Simulation summary

TiPdP (Pnma), (001) surface, 3.6 Å film
functional: DFT-PBEsol
density of states N(E) averaged over approximately EF ± 0.2 eV: 1.207 states/eV per atom

La6BiSe5 (#12), (010) surface, 6.5 Å thick film
functional: DFT-HSE06
density of states N(E) averaged over approximately EF ± 0.2 eV: 0.447 states/eV per atom

L12 TaCo3 (#221), (311) surface, 5.4 Å thick film
functional: DFT-r2SCAN
density of states N(E) averaged over approximately EF ± 0.2 eV: 0.857 states/eV per atom
spin polarization P close to the Fermi level: -58.29 %
highest spin moment of any atom: 1.674 Bohr magnetons

In2Te (C2/m), (110) surface, 12.4 Å film
functional: DFT-HSE06
density of states N(E) averaged over approximately EF ± 0.2 eV: 0.269 states/eV per atom